amorphous InGaZnO4, O atom (bonded to 2 Ga and 1 Zn; 2.60 Å from the defect) at an O vacancy (charge +2; the missing O was bonded to 3 In and 1 Ga; nearest metals In at 2.1 Å, Ga at 2.3 Å, In at 2.5 Å, In at 3.0 Å and Ga at 3.3 Å) by LAK on r2SCAN geometries (remark: such values missed their lab check; a learned potential made the glass; includes a lasting rearrangement of the glass; the sign means little, as η is near 1) → C_Q(¹⁷O) 4.03 MHz